Simulation summary

We ran PBEsol on rutile NiF₂ (No. 136) ([110] axis strained uniaxially by +1.6%) and found that its mean lateral strain ε_lat is -0.332 %.
When Ge₃N₄ (No. 159) ([1-100] axis strained uniaxially by -2.25%) is calculated with PBEsol, the mean lateral strain ε_lat is 0.620 %.
When InRu₆La₂Si₃ (No. 25) ([001] axis strained uniaxially by -1.5%) is calculated with PBEsol, the mean lateral strain ε_lat is 0.508 %.
We ran PBEsol on ordered Hf₀.₂₅Zr₀.₇₅O₂ (No. 121) ([110] axis strained uniaxially by +1%) and found that its mean lateral strain ε_lat is -0.330 %.
We ran PBE+D3(BJ) on SnNCl (No. 156) ([1-100] axis strained uniaxially by -1%) and found that its mean lateral strain ε_lat is 0.430 %.
We ran rev-vdW-DF2 on FeSe (No. 129) ([110] axis strained uniaxially by -1.5%) (remark: doubtful) and found that its mean lateral strain ε_lat is 0.385 %.
When TiS (No. 194) ([0001] axis strained uniaxially by +0.5%) is calculated with PBE, the mean lateral strain ε_lat is -0.164 %.
When Ba₃AsPO₈ (No. 160) ([0001] axis strained uniaxially by +4.5%) is calculated with r²SCAN, the mean lateral strain ε_lat is -1.109 %.
When Zr₃GeO₈ (No. 121) ([110] axis strained uniaxially by -1%) is calculated with PBE, the mean lateral strain ε_lat is 0.340 %.
When TiNbSr₂O₆ (No. 123) ([001] axis strained uniaxially by +1.6%) is calculated with PBE, the mean lateral strain ε_lat is -0.325 %.
When TiMoN2 (P-6m2) (+1.5% uniaxial strain along [0001]) is calculated with PBE, the mean lateral strain ε_lat is -0.392 %.
We ran PBE on PdK₂C₂ (No. 164) ([0001] axis strained uniaxially by -1.2%) and found that its mean lateral strain ε_lat is 0.241 %.
We ran PBE on Ag₃Pd (No. 139) ([001] axis strained uniaxially by -1.5%) and found that its mean lateral strain ε_lat is 0.683 %.
When K3TaNb2O9 (P4mm) (+2% uniaxial strain along [110]) is calculated with PBEsol, the mean lateral strain ε_lat is -0.620 %.
We ran PBEsol on HgCdSSe (No. 160) ([0001] axis strained uniaxially by +2.4%) and found that its mean lateral strain ε_lat is -0.740 %.
We ran PBEsol on ordered In₀.₅Al₀.₅P (No. 115) ([001] axis strained uniaxially by +1%) and found that its mean lateral strain ε_lat is -0.343 %.
When AlIn₃P₃As (No. 156) ([0001] axis strained uniaxially by +0.75%) is calculated with r²SCAN, the mean lateral strain ε_lat is -0.159 %.
We ran PBEsol on HgBa2CuO4 (P4/mmm) (+1.5% uniaxial strain along [100]) (remark: doubtful) and found that its mean lateral strain ε_lat is -0.423 %.
When SrRuO3 (I4/mcm) (+1.2% uniaxial strain along [110]) is calculated with LDA, the mean lateral strain ε_lat is -0.400 %.
We ran PBEsol on Li₂Si (No. 166) ([0001] axis strained uniaxially by -1%) and found that its mean lateral strain ε_lat is 0.092 %.
When Zn₂CdMgO₄ (No. 156) ([11-20] axis strained uniaxially by +0.75%) is calculated with PBEsol, the mean lateral strain ε_lat is -0.271 %.
When TiZr₂HfO₈ (No. 111) ([001] axis strained uniaxially by +1.5%) is calculated with PBEsol, the mean lateral strain ε_lat is -0.403 %.
We ran rev-vdW-DF2 on Mo₃W₂NbS₆Se₆ (No. 189) ([0001] axis strained uniaxially by -3%) and found that its mean lateral strain ε_lat is 0.195 %.
We ran PBE on ordered Sn₀.₂₅Si₀.₇₅ (No. 115) ([110] axis strained uniaxially by +1.5%) and found that its mean lateral strain ε_lat is -0.413 %.